Calculated properties

PET-OMat-S (machine-learned potential) run on cubic TaWMo2 (Fm-3m, no. 225) finished: volume = 16 Å^3/atom